Relaxed structures from a DFT study of these cases:
- the reaction La(PF3)* + PF3(g) → La(PF3)2* at a top La atom (originally bonded to 8 Cl) on LaCl3(10-10)
- the reaction La(PF3)2* + 3 Cl* → La vacancy + LaCl3(PF3)2(g) at a top La atom (originally bonded to 8 Cl) on LaCl3(10-10)
- the reaction La* + 3 Cl* → La vacancy + LaCl3(g) at a top La atom (originally bonded to 8 Cl) on LaCl3(10-10)
- the reaction La* + 3 Cl* + 2 PF3(g) → La vacancy + LaCl3(PF3)2(g) at a top La atom (originally bonded to 8 Cl) on LaCl3(10-10)
- the etch reaction LaCl3(s) + 2 PF3(g) → LaCl3(PF3)2(g) of bulk LaCl3 (P63/m)
- a top La atom (originally bonded to 8 Cl) carrying 1 PF3 on LaCl3(10-10)
- a top La atom (originally bonded to 8 Cl) carrying 2 PF3 on LaCl3(10-10)

They can include metastable forms and reference structures, such as a clean host or a free molecule. Learned potentials proposed many of the starting structures, and made any amorphous part.

A slab (72 Cl, 6 F, 24 La and 2 P atoms), relaxed in r2SCAN+rVV10 with the first 24 atoms held:
104
Lattice="14.9225 0 0 7.4612 13.1115 0 0 0 32.5" pbc="T T F"
Cl 4.605 1.092 6.001
Cl 12.065 1.092 6
Cl 4.604 5.463 6
Cl 12.065 5.463 6
Cl 12.065 9.834 6
Cl 19.526 9.833 6.001
Cl 1.692 1.092 7.381
Cl 9.152 1.092 7.381
Cl 9.153 5.463 7.381
Cl 16.614 5.463 7.381
Cl 9.153 9.833 7.381
Cl 16.614 9.833 7.381
La 3.735 3.277 7.649
La 11.196 3.277 7.649
La 11.196 7.648 7.649
La 18.657 7.647 7.649
La 11.196 12.018 7.649
La 18.657 12.018 7.649
Cl 6.613 3.278 7.957
Cl 14.074 3.277 7.956
Cl 6.613 7.648 7.957
Cl 14.074 7.648 7.956
Cl 14.074 12.018 7.957
Cl 21.535 12.018 7.956
Cl 4.5 1.099 9.485
Cl 11.956 1.089 9.482
Cl 4.501 5.46 9.487
Cl 11.954 5.466 9.479
Cl 11.959 9.837 9.484
Cl 19.42 9.825 9.485
La 7.437 1.097 9.774
La 14.883 1.096 9.76
La 7.435 5.459 9.778
La 14.879 5.467 9.77
La 7.43 9.824 9.764
La 14.889 9.833 9.773
Cl 1.924 3.282 9.972
Cl 9.407 3.274 9.972
Cl 9.401 7.648 9.969
Cl 16.853 7.648 9.975
Cl 9.391 12.021 9.966
Cl 16.86 12.014 9.972
Cl 6.321 3.274 11.398
Cl 13.708 3.289 11.381
Cl 6.306 7.633 11.395
Cl 13.73 7.653 11.384
Cl 13.748 12.032 11.37
Cl 21.195 12.007 11.364
Cl 1.134 1.099 12.45
Cl 8.662 1.076 12.496
Cl 8.662 5.462 12.477
Cl 16.042 5.465 12.47
Cl 8.629 9.84 12.461
Cl 16.094 9.836 12.496
Cl 12.949 1.045 13.836
Cl 20.424 9.807 13.829
Cl 12.968 9.877 13.841
Cl 5.533 1.115 13.879
Cl 5.546 5.431 13.895
Cl 12.958 5.502 14.002
La 7.465 12.016 14.046
La 7.539 3.293 14.127
La 14.894 3.298 14.067
La 7.552 7.622 14.102
La 14.867 7.649 14.109
La 14.915 12.021 14.069
Cl 2.917 3.257 14.337
Cl 17.865 7.547 14.297
Cl 10.392 12.052 14.316
Cl 10.428 3.346 14.419
Cl 10.403 7.684 14.442
Cl 17.827 11.992 14.578
Cl 0.769 1.044 15.859
Cl 8.294 1.053 15.917
Cl 8.314 5.468 15.949
Cl 15.742 5.46 15.904
Cl 15.795 9.83 15.939
Cl 8.203 9.924 15.872
La 11.217 1.256 16.147
La 18.662 9.598 16.063
La 3.682 1.081 16.171
La 3.699 5.37 16.186
La 11.129 9.885 16.188
Cl 13.244 3.238 16.448
Cl 5.743 3.245 16.495
Cl 5.766 7.591 16.46
Cl 13.212 7.851 16.492
Cl 13.202 12.034 16.465
La 11.264 5.567 16.646
Cl 20.394 11.918 16.645
Cl 2.787 3.229 17.828
Cl 17.769 7.563 17.822
Cl 10.263 12.093 17.842
Cl 10.142 3.077 17.902
Cl 10.146 7.953 17.892
F 17.734 10.924 18.319
P 17.291 12.455 18.49
F 15.765 12.226 18.575
F 14.477 1.372 18.874
Cl 12.463 5.479 18.931
P 12.943 1.179 19.014
F 20.414 12.982 19.878
F 17.606 12.603 19.999
F 12.651 2.204 20.139

A molecule (3 Cl, 6 F, 1 La and 2 P atoms), relaxed in r2SCAN+rVV10:
12
pbc="F F F"
La 0.784 0.844 1.062
Cl 1.18 1.078 -1.522
Cl -1.027 -0.939 1.715
Cl 1.998 2.331 2.811
P 1.632 -1.978 -0.121
F 2.888 -2.199 -1.015
F 0.527 -2.389 -1.128
F 1.705 -3.284 0.726
P -1.955 1.595 -0.338
F -3.307 1.711 0.425
F -2.305 0.433 -1.302
F -2.121 2.797 -1.313
